Calculated properties

When Cr6SnSi in Pm-3 is calculated with PBEsol, the atomic volume is 12 A^3/atom. When SrMg2PtGa(100) in I4mm (8.7 Å film) is calculated with rev-vdW-DF2 (remark: doubtful: it includes the strain energy of another functional's geometry), the surface energy per unit area is 1.0 J/m^2.